First-principles data

Compound & Symmetry & Case & Functional & Unit-cell parameter a [Å] & c [Å] & Average bond length at the dopant site (12 nearest neighbors) [Å] & Change in average atomic volume [%] \\
\hline
Ti$_5$Se$_4$ & I4/m, No. 87 & iron-on-titanium substitution (12-fold site), 1/15 substitution & r2SCAN meta-GGA & 9.646 & 3.491 & 2.760 & -0.839 \\